{"compound": "CH3–Si(111) with one CH3 on every atop site", "system": "band of the symmetric C-H stretch of CH3 bonded to Si (9 modes per cell), 1.2 nm² cell", "method": "PBEsol", "mean length of the stretching bonds [Å]": 1.103}
{"compound": "pristine (0001) face of beta-Si3N4", "system": "band of the C-H stretch of CH3 bonded to N (the highest in wavenumber of 3 such; one mode per cell) at the reacting site after the step Hf(NEtMe)4 → Hf(NEtMe)3* + NEtMe*, 1.5 nm² cell", "method": "rev-vdW-DF2", "remark": "the product may have lower forms", "mean length of the stretching bonds [Å]": 1.098}